First-principles data

r²SCAN gives cubic BaMgIn$_2$ (space group No. 225) a lowest optical phonon frequency at Γ (imaginary shown as negative) of 63.98 1/cm.